Simulation summary

Task: estimate the HSE06 result for As on N's site next to Mn on Ga's site in wurtzite GaN [P63mc] (charge 0, spin 2, about C3v symmetry, nucleus: Ga with 4 N at 1.92 to 1.96 Å, 3.26 Å from the atom with the most spin, mean of 6 alike) (remark: the isotropic part lacks core polarization).
Answer: principal ⁶⁹Ga hyperfine value (smallest in size) 15.3 MHz, principal ⁶⁹Ga hyperfine value (middle in size) 16.0 MHz and principal ⁶⁹Ga hyperfine value (largest in size) 18.8 MHz